Simulation summary

We ran transition-state theory on HSE06-D3(BJ)//r²SCAN+rVV10 with a CCSD(T) cluster correction on the reaction O-H* + SiMe(OMe)3 + H2O → O-SiMe(OMe)2* + MeOH + H2O (first ligand exchange) on α-cristobalite SiO2(101) with 4.9 single silanols per nm² (1.63 nm² cell) (remark: r2SCAN+rVV10 missed its lab check on barriers) and found that its log10 of the rate constant (s⁻¹) for reaction from the adsorbed state at 100 °C is -7.6, its log10 of the rate constant (s⁻¹) for reaction from the adsorbed state at 200 °C is -3.7, its log10 of the rate constant (s⁻¹) for reaction from the adsorbed state at 300 °C is -1.2 and its log10 of the rate constant (s⁻¹) for reaction from the adsorbed state at 400 °C is 0.6.